First-principles data

w-BN (P6_3mc), uniaxial strain ε = +2% along [1-100]; LDA; E_strain 6.559 meV atom⁻¹; axial stress under uniaxial loading (tensile positive) 18.37 GPa
A15 V3Pb, uniaxial strain ε = -1.6% along [111]; SevenNet-0 (machine-learned potential); E_strain 0.794 meV atom⁻¹; axial stress under uniaxial loading (tensile positive) -1.005 GPa
BaCeO2F2 (R3m), -0.5% equibiaxial strain in (10-10); PET-OMat-S (machine-learned potential); E_strain 0.225 meV atom⁻¹; average of the two in-plane principal stresses (tension taken as positive) -0.430 GPa
Ba2S3 (I4_1md), uniaxial strain ε = +3% along [001]; SevenNet-0+D3(BJ) (machine-learned potential); E_strain 3.790 meV atom⁻¹; axial stress under uniaxial loading (tensile positive) 1.358 GPa
BiCu3S3 (R-3), +1.6% equibiaxial strain in (0001); PBE; E_strain 3.051 meV atom⁻¹; average of the two in-plane principal stresses (tension taken as positive) 1.520 GPa
α-Si3N4, +1% equibiaxial strain in (0001); PBEsol; E_strain 2.986 meV atom⁻¹; average of the two in-plane principal stresses (tension taken as positive) 4.689 GPa
In2GeSiO7 (Cm), -0.75% equibiaxial strain in (100); PBE; E_strain 0.866 meV atom⁻¹; average of the two in-plane principal stresses (tension taken as positive) -1.452 GPa
L12 TiCo3 (Pm-3m), biaxially strained by -3% in the (110) plane, cell otherwise fixed; MEAM (force field); E_strain 31.86 meV atom⁻¹; average of the two in-plane principal stresses (tension taken as positive) -15.59 GPa
Ge2SiN4 (I-42d), uniaxial strain ε = -1.5% along [100]; MACE-MPA-0+D3(BJ) (machine-learned potential); E_strain 1.412 meV atom⁻¹; axial stress under uniaxial loading (tensile positive) -2.729 GPa
HgS (P63mc), +3.38% shear strain between [11-20] and [1-100]; PET-OMat-S (machine-learned potential); E_strain 1.461 meV atom⁻¹; shear stress τ 0.522 GPa
YLu2F9 (P-3m1), +3% uniaxial strain along [11-20], other dimensions held; PBEsol; E_strain 4.886 meV atom⁻¹; axial stress under uniaxial loading (tensile positive) 4.425 GPa
ordered Ge0.125Si0.875 (R3m), -1.6% equibiaxial strain in (0001); PBEsol; E_strain 7.107 meV atom⁻¹; average of the two in-plane principal stresses (tension taken as positive) -3.568 GPa
ZrS2 (P-3m1), -1% equibiaxial strain in (0001); PET-OMat-S+D3(BJ) (machine-learned potential); E_strain 1.948 meV atom⁻¹; average of the two in-plane principal stresses (tension taken as positive) -1.474 GPa
wurtzite InN (P6_3mc), +0.75% shear deformation between [11-20] and [0001]; r2SCAN+D3(BJ); E_strain 0.138 meV atom⁻¹; shear stress τ 0.379 GPa
ordered Mg0.25Zn0.75O (I-42m), +1.5% equibiaxial strain in (001); rigid-ion Morse (force field); E_strain 1.103 meV atom⁻¹; average of the two in-plane principal stresses (tension taken as positive) 0.954 GPa
Ni4SiGeO8 (F-43m), -4.5% equibiaxial strain in (001); CHGNet 0.3.0 (machine-learned potential); E_strain 29.25 meV atom⁻¹; average of the two in-plane principal stresses (tension taken as positive) -11.87 GPa
Ba2Si (Fm-3m), +1.5% biaxial strain in the (001) plane, other dimensions held; rSCAN; E_strain 3.445 meV atom⁻¹; average of the two in-plane principal stresses (tension taken as positive) 0.838 GPa
ordered MoS1.5Se0.5 (P3m1), uniaxial strain ε = -3% along [1-100]; LDA (remark: doubtful: it includes the strain energy of another functional's geometry); E_strain 5.102 meV atom⁻¹
Sc2Ge2Te5 (P-3m1), -0.8% equibiaxial strain in (10-10); LDA; E_strain 0.956 meV atom⁻¹; average of the two in-plane principal stresses (tension taken as positive) -0.717 GPa
GaInAsSb (Pmm2), +2.25% shear strain between [100] and [010]; vdW-DF-C09; E_strain 0.791 meV atom⁻¹; shear stress τ 0.390 GPa
Na2O (Fm-3m), +0.8% equibiaxial strain in (110); PET-OMat-S (machine-learned potential); E_strain 0.544 meV atom⁻¹; average of the two in-plane principal stresses (tension taken as positive) 0.722 GPa
TiHfCN (P4/mmm), +1.5% equibiaxial strain in (001); PET-OMAD-S (machine-learned potential); E_strain 9.221 meV atom⁻¹; average of the two in-plane principal stresses (tension taken as positive) 8.737 GPa
β-GaS (P63/mmc), +3% biaxial strain in the (0001) plane, other dimensions held; PBE+D3(BJ); E_strain 15.71 meV atom⁻¹; average of the two in-plane principal stresses (tension taken as positive) 3.643 GPa
CuAu-type In0.5Ga0.5As, uniaxial strain ε = -1.5% along [110]; PBE; E_strain 1.027 meV atom⁻¹; axial stress under uniaxial loading (tensile positive) -0.794 GPa